Calculated properties

formula & system & method & remark & ⁷¹Ga C_Q [MHz] \\
\hline
amorphous InGaZnO$_{4}$ (a-InGaZnO$_{4}$) & Ga atom (bonded to 5 O; 3.08 Å from the defect) at interstitial H (charge +1; as a hydroxyl; nearest metals Ga at 2.5 Å, In at 2.7 Å, In at 2.8 Å, Ga at 3.1 Å and In at 3.1 Å) & HSE06 on r2SCAN geometries & such values missed their lab check; a learned potential made the glass; the sign means little, as η is near 1 & -11.9 \\